DFT results

At the RPBE on rescaled r²SCAN geometries level, a free-standing (010) slab, 1.21 nm thick, of PdSi (Pnma) (7 atomic layers, 300 K, current along [100]) (remark: not checked against measurements) shows a ballistic conductance per width (Fermi level shifted by -0.2 eV) of 6.57 G₀/nm, a ballistic conductance per width (Fermi level shifted by -0.1 eV) of 7.83 G₀/nm, a ballistic conductance per width (Fermi level shifted by +0.1 eV) of 7.82 G₀/nm and a ballistic conductance per width (Fermi level shifted by +0.2 eV) of 7.76 G₀/nm.

At the RPBE//rev-vdW-DF2 level, the surface step H2* → 2 H* over Al-terminated Al3Ti(110) carrying 8.6 I per nm² (1.4 nm² cell) (remark: the surface itself rearranges; the layer rearranges into a lower form than its reference; the layer has a lower arrangement that the search missed; counts from the reactant's rearranged layer; the top may be too high, as its layer is in a higher form than the reactant's; the search may have missed a lower arrangement of the layer; may include a further rebuilding of the surface; a lower path may have been missed; DFT didn't follow the whole path) shows an activation barrier from the adsorbed reactant of 1.66 eV.

At the r²SCAN+rVV10 level, antipolar orthorhombic Hf0.5Zr0.5O2 (space group Pbca) in which yttrium substitutes for 6.25% of the cations and hydrogen for 3.12% of the anions (stress-free, one quasi-random Hf15Zr15Y2O62H2 cell) shows a mean Bader charge of Y of 2.23 e, a mean Bader charge of Hf of 2.72 e, a mean Bader charge of Zr of 2.69 e, a mean Bader charge of O of -1.36 e and a mean Bader charge of H of -0.66 e.

According to r²SCAN ΔSCF on r²SCAN+rVV10 geometries, a surface Mo atom (bonded to H and 10 Mo; level with the adsorbate-free surface's top heavy atom; one of 2 alike) beside reacted SiH2(NHtBu)2 (split into C8H21N2Si (on Mo) and H (on Mo)) on pristine Mo(110) (coverage 0.65 per nm²) (remark: its lab check passed, but had no case like this; other products may be lower) has a core-level Mo 3d5/2 binding energy (from the Fermi level, calibrated to one measured line) of 227.72 eV, a core-level Mo 3d5/2 binding-energy shift (relative to the substrate's own line) of -0.18 eV, an initial-state part of the Mo 3d5/2 shift (relative to the substrate's own line) of -0.08 eV and a final-state (screening) part of the Mo 3d5/2 shift (relative to the substrate's own line) of -0.10 eV.

At the rev-vdW-DF2 level, outward diffusion of N at the Al-terminated γ-TiAl(110) surface (indices of the four-atom cell, the most weakly bound atom of an adsorbed layer of 4.4 N atoms/nm² (3 per cell), with the others left on the surface, from its most stable site up to 2.15 Å deep to that on the surface) (remark: not checked against measurements; the shallow and deep sites lie at nearly one depth) shows an overall barrier (without zero-point energy) of 1.78 eV, a zero-point correction to the barrier of -0.03 eV and a rate prefactor (300 °C) of 8.7e+12 s⁻¹.

At the r²SCAN level, an In atom (bonded to 7 O; 3.69 Å from the defect) at an O vacancy holding one H (charge +1; as H on metal; the missing O was bonded to 1 In and 2 Ga; nearest metals Ga at 1.7 Å, Ga at 2.2 Å, In at 2.3 Å, In at 3.0 Å and Zn at 3.4 Å) in non-crystalline In–Ga–Zn oxide with [In]:[Ga]:[Zn] = 2:1:1 (remark: such values missed their lab check, which had only other elements; a learned potential made the glass; the sign means little, as η is near 1) shows a quadrupole coupling C_Q of ¹¹⁵In of -252 MHz and a field-gradient asymmetry η of 0.92.

At the PBEsol level, Ba/W co-doped orthorhombic Pbcn Hf0.5Zr0.5O2 with 6.25% Ba and 6.25% W on the cation sites (stress-free, one quasi-random Hf14Zr14Ba2W2O64 cell) (remark: not checked against measurements) shows an energy relative to the polar Pca21 phase of 20.6 meV per formula unit.

According to transition-state theory on HSE06-D3(BJ)//r²SCAN+rVV10, the etch step (*O)SiF3 + ClF3(g) → *OClF2 + SiF4(g) (ClF3 breaking the last Si-O back bond; once the site has reacted with 2 HF) on amorphous SiO2 with 4.1 F per nm² (at the Si that starts bonded to F at 1.56, F at 1.57, F at 1.57 and O at 1.60 Å, whose 1.60 Å bond breaks, 1.45 nm² cell) (remark: r2SCAN+rVV10 missed its lab check on barriers; a lower path may exist; one patch of a glass that a learned potential made; one site of one small amorphous model; the surface is metastable, as it has a lower form) has a log10 of the rate of crossing the barrier in s⁻¹ (from the gas at 1 Torr, per free site, 25 °C) of -19.0, a log10 of the rate of crossing the barrier in s⁻¹ (from the gas at 1 Torr, per free site, 250 °C) of -11.1, a log10 of the rate of crossing the barrier in s⁻¹ (from the gas at 1 Torr, per free site, 600 °C) of -6.6, a log10 of the rate constant of crossing the barrier in s⁻¹ (from the adsorbed state, 25 °C) of -12.8, a log10 of the rate constant of crossing the barrier in s⁻¹ (from the adsorbed state, 250 °C) of -2.8 and a log10 of the rate constant of crossing the barrier in s⁻¹ (from the adsorbed state, 600 °C) of 2.5.